{"compound": "low-density a-InGaZnO4 model with ρ = 4.75 g·cm⁻³", "system": "O atom (neighbours In at 2.10 Å (which has 5 O), In at 2.11 Å (5 O), In at 2.14 Å (4 O); 2.19 Å from the defect) at an O vacancy holding one H (charge -1; as H on metal; the missing O was bonded to 3 In; nearest metals In at 2.0 Å, In at 2.2 Å, In at 2.3 Å, Ga at 3.2 Å and Zn at 3.6 Å)", "method": "DFT (r2SCAN)", "remark": "not checked against measurements; a learned potential made the glass; it may ionize in a larger cell; metals trap two of the electrons, and in HSE06 such forms are almost never as stable as charge +1; without the cell's charged background, about 0.2 eV higher per unit of positive charge; with the core hole its sign may differ", "initial-state O 1s binding energy relative to the average for oxygen in the defect-free film [eV]": -0.71, "initial-state oxygen 1s core-electron binding energy minus that of the same atom without the defect [eV]": -0.44}